DFT results

LAK predicts that V_O in TiN(001)/m-HfO₂(010)/TiN(001) with 7.5 additional O/nm² (distance to the outermost electrode plane 7.1 Å, interface 1, in HfO₂ (monoclinic), coordination 4 Hf, sheet density 9.4×10¹³ cm⁻²) (remark: one site in one model; only metastable here) has a charge state at the electrode's Fermi level of 1 e and a number of Bader electrons that the electrode gains from the defect of 0.36.

LAK predicts that an O vacancy in a sandwich of monoclinic HfO₂(001) between Ti₃AlC(001) electrodes (distance to the outermost electrode plane 9.3 Å, interface 2, in HfO₂ (monoclinic), coordination 4 Hf, sheet density 7.5×10¹³ cm⁻²) (remark: one site in one model) has a charge state at the electrode's Fermi level of 0.00 e and a number of Bader electrons that the electrode gains from the defect of -0.01.